{"compound": "MoW", "space_group": "C2/m", "system": "+1.5% uniaxial deformation along [010], cell otherwise fixed", "method": "PBEsol", "average nearest-neighbor distance [Å]": 2.718, "min. W–1NN distance [Å]": 2.719, "distance from tungsten to the furthest atom in its first coordination sphere [Å]": 2.752}
{"compound": "NbDyS4", "space_group": "I-4m2", "system": "under 2 GPa", "method": "PBEsol", "lattice parameter along the a axis [Å]": 4.989, "lattice constant c [Å]": 10.78, "calculated density [g/cc]": 4.748, "average nearest-neighbor distance [Å]": 2.445, "min. Dy–1NN distance [Å]": 2.513, "distance from dysprosium to the furthest atom in its first coordination sphere [Å]": 2.675}
{"compound": "Pd3Co2Au4Sb3", "space_group": "P3m1", "method": "PBE", "net magnetization [Bohr magnetons per atom]": 0.29}
{"compound": "Co8Mo3Ti", "space_group": "P-4m2", "system": "fixed TiNb3Co8 cell", "method": "PBEsol", "computed energy band gap [eV]": 0.00}
{"compound": "Ni2Ga3", "space_group": "P-3m1", "method": "PET-OMat-S (machine-learned potential)", "formation enthalpy [eV atom⁻¹]": -0.40}
{"compound": "Zn3HgTe4", "space_group": "P3m1", "method": "Stillinger-Weber (force field)", "volume per atom [Å³ per atom]": 29.6}
{"compound": "Mg2CaSb2", "space_group": "P-3m1", "method": "PBE", "orientationally averaged effective hole mass (harmonic average) [mₑ]": 0.213, "Hill shear modulus [GPa]": 25.88, "aggregate Young's modulus Y (VRH) [GPa]": 63.84, "second-order elastic constant C11 [GPa]": 78.17, "second-order elastic constant C12 [GPa]": 27.31}
{"compound": "W3MoSe8", "space_group": "Imm2", "system": "-0.8% biaxial strain in the (010) plane", "method": "PBE+D3(BJ)", "distance from tungsten to the furthest atom in its first coordination sphere [Å]": 2.532, "out-of-plane strain ε⊥ for the (010) orientation [%]": 0.322}
{"compound": "antimony (Sb)", "system": "freestanding sheet", "method": "vdW-DF-cx", "E_vac − EF [eV]": 3.91}
{"compound": "LuLaSe3", "space_group": "C2/m", "method": "r2SCAN+D3(BJ)", "remark": "doubtful: it includes the strain energy of another functional's geometry", "formation enthalpy [eV atom⁻¹]": -2.11}
{"compound": "SnGeO4", "space_group": "Cmmm", "method": "AM05", "remark": "without LO-TO splitting", "highest-frequency Γ mode without LO–TO splitting [cm-1]": 757}
{"compound": "TiPt2Si", "space_group": "Pmc21", "method": "PBE", "volume per atom [Å³ per atom]": 15.5}
{"compound": "ilmenite-type NiMnO3", "method": "r2SCAN", "remark": "not the ground state", "CBM effective mass [mₑ]": 1.74}
{"compound": "diamond (carbon)", "system": "under 1.5 GPa", "method": "PBE", "computed energy band gap [eV]": 4.21, "measured": "C (diamond, Fd-3m) at ambient pressure: band gap 5.4 eV (298 K)"}
{"compound": "Cd2SeSO6", "space_group": "Pm", "method": "HSE06@PBE", "computed energy band gap [eV]": 3.77}
{"compound": "WTeO6", "space_group": "P4/mmm", "method": "r2SCAN+SOC", "volume per atom [Å³ per atom]": 13.4}
{"compound": "AgCu4NiSn2", "space_group": "Pm", "system": "+1.6% biaxial strain in the (010) plane, other dimensions held", "method": "r2SCAN", "density of states N(E) averaged over approximately EF ± 0.2 eV [states/eV per atom]": 0.339, "energy relative to the unstrained structure [meV atom⁻¹]": 5.083, "avg. in-plane stress (+ = tension) [GPa]": 3.679}
{"compound": "GaIn2BiO6", "space_group": "R3", "method": "PBE", "remark": "without LO-TO splitting", "highest-frequency Γ mode without LO–TO splitting [cm-1]": 559}
{"compound": "cadmium fluoride (CdF2)", "space_group": "Fm-3m", "system": "fixed HgF2 cell", "method": "LDA", "isotropic Poisson ratio (VRH)": 0.353, "measured": "unstrained CdF2 (fluorite, Fm-3m): Poisson's ratio 0.358 (295 K, Hill average of single-crystal constants, ultrasonic pulse)"}
{"compound": "AlIn", "space_group": "R-3m", "system": "under 8 GPa", "method": "SevenNet-l3i5 (machine-learned potential)", "volume per atom [Å³ per atom]": 19.6}
{"compound": "P-copper tungsten sulfide", "method": "rev-vdW-DF2", "volume per atom [Å³ per atom]": 21.8}
{"compound": "AlGaAs2", "space_group": "Cm", "method": "PBEsol", "calculated density [g/cc]": 4.485, "average nearest-neighbor distance [Å]": 2.453, "lattice parameter along the a axis [Å]": 14.88, "b lattice parameter [Å]": 4.002, "lattice constant c [Å]": 6.925, "cell angle beta (conventional cell) [°]": 117.7}
{"compound": "CuIn2SnO6", "space_group": "P-6m2", "system": "-0.5% biaxial strain in the (0001) plane", "method": "r2SCAN", "computed energy band gap [eV]": 0.00}
{"compound": "In2Zr3Sr3N2", "space_group": "P-4m2", "system": "+1.2% (001) biaxial strain", "method": "PBEsol", "out-of-plane strain ε⊥ for the (001) orientation [%]": -0.659}